DFT results

CsBiRe2O9 [P-1] | r2SCAN, of the electrons alone, at long wavelengths | refractive index: 1.774 | birefringence: 0.040